Simulation summary

IrCo7Si8 in R3, Fe substituting for Co (site 3 of 3), 1 in 14 by r2SCAN+rVV10 -> density of states within about 0.4 eV of the Fermi level 0.470 states/eV per atom